Simulation summary

Task: estimate the r2SCAN meta-GGA result for Al1 Co1 Cu1 Ti1 in F-43m (lattice parameters set to TiIrCoAl values).
Answer: electronic DOS in a window of about ±0.2 eV centered on the Fermi energy 0.515 states/eV per atom, mean carrier speed at the Fermi energy 3.658 10⁵ m/s, near-E_F spin polarization -40.58 % and maximum local spin moment 1.464 Bohr magnetons

Task: estimate the HSE06 hybrid DFT result for Cd4STe3 in I-42m.
Answer: E_form -0.6 eV per atom

Task: estimate the SCAN result for Mg2Hg3STe4 in R3m (remark: doubtful: it includes the strain energy of another functional's geometry).
Answer: E_form -0.5 eV per atom

Task: estimate the DD-r²SCANH result for RbCl2F in P4/mmm.
Answer: calculated smallest direct gap 5.892 eV

Q: What does GGA-PBEsol give for S1 Se3 Sn4 in R-3m (-1.2% [1-100] uniaxial strain)?
A: The frequency of the lowest Γ-point optical mode (negative values denote imaginary frequencies) is 35.76 cm-1.

Task: estimate the r2SCAN meta-GGA result for Ga2 Hg2 O5 in R3m.
Answer: atomic volume 13 Å³/atom

Task: estimate the GGA-PBEsol result for IrNi3 in Pm-3m.
Answer: electronic DOS in a window of about ±0.2 eV centered on the Fermi energy 1.764 states/eV per atom, polarization-averaged intraband plasma energy 6.681 eV and ⟨ρλ⟩ (orientational average) 4.163 10⁻¹⁶ Ω m²

Task: estimate the MACE-MPA-0 (machine-learned potential) result for Pd2CuSn2 in C2/m.
Answer: maximum phonon frequency at Γ (simulation cell) 160.9 cm-1

Task: estimate the r2SCAN meta-GGA result for H3 Li1 Mg1 in R3c.
Answer: length of lattice vector a 4.937 Å, unit-cell edge length c 13.30 Å, density ρ 1.216 g cm⁻³, mean NN distance 1.918 Å and mean Mg–neighbor distance (6 nearest neighbors) 1.954 Å

Q: What does TASK give for Cl2 Fr1 K1 in R-3m (remark: doubtful)?
A: The hole effective mass (harmonic mean over directions) is 2.105 m_e.

Task: estimate the r²SCAN+rVV10 result for N2 Ti1 Zr1 in C2/m.
Answer: electronic DOS in a window of about ±0.4 eV centered on the Fermi energy 0.384 states/eV per atom

Q: What does GAM give for CsKAuBi in Ama2 (remark: doubtful: it includes the strain energy of another functional's geometry)?
A: The E_form is -0.3 eV per atom.

Task: estimate the DFT-LDA result for Ca1 O2 Zn1 in Pnma (remark: doubtful: it includes the strain energy of another functional's geometry).
Answer: E_form -2.5 eV per atom

Q: What does r²SCAN+rVV10 give for MnS2 in R-3m (+3.6% biaxial strain in the (0001) plane)?
A: The out-of-plane strain normal to (0001) is -2.086 %.

Q: What does PET-MAD-S 1.6 (machine-learned potential) give for Cu2 Mg1 S2 Se1 in I-4m2?
A: The frequency of the lowest Γ-point optical mode (negative values denote imaginary frequencies) is 84.34 cm-1.

Task: estimate the r²SCAN+rVV10 result for Pt4 S5 Te3 in P3m1.
Answer: E_form -0.4 eV per atom

Task: estimate the PBEsol+SOC result for Bi1 Ce1 Pd1 in P63/mmc (lattice parameters set to CePdSb values).
Answer: electronic DOS in a window of about ±0.2 eV centered on the Fermi energy 2.758 states/eV per atom, maximum local spin moment 0.794 Bohr magnetons and maximum absolute site-resolved orbital moment m_orb 0.631 Bohr magnetons

Task: estimate the LAK result for Cu3 Nb4 in P6/mmm.
Answer: electronic DOS in a window of about ±0.2 eV centered on the Fermi energy 0.825 states/eV per atom

Task: estimate the WC result for Se1 Zr2 in P4/nmm.
Answer: electronic DOS in a window of about ±0.2 eV centered on the Fermi energy 0.689 states/eV per atom

Q: What does GGA-PBEsol give for alpha-SrSiO3 in C2/c (+2.4% biaxial strain in the (001) plane) (remark: without LO-TO splitting)?
A: The top zone-centre optical mode is 1114 cm-1.

Q: What does r2SCAN meta-GGA give for Al2 B1 Ga1 P4 in R3m ((0001) biaxial strain, ε = +1.2%) (remark: doubtful)?
A: The static dielectric constant κ is 11.

Task: estimate the TASK result for Al3 In1 S4 in P63mc.
Answer: CBM effective mass 0.67 m_e

Task: estimate the DFT-LDA result for Rh2 Y1 Zn3 in P6/mmm.
Answer: E_form -0.5 eV per atom

Q: What does GGA-PBEsol give for Mg2NaAlTe4 in I-42m (on the lattice of Mg2AgAlTe4)?
A: The frequency of the lowest Γ-point optical mode (negative values denote imaginary frequencies) is 18.94 cm-1, the ⟨ε_∞⟩ is 5.693, the directionally averaged long-wavelength refractive index is 2.386 and the birefringence (n_e − n_o) is 0.073.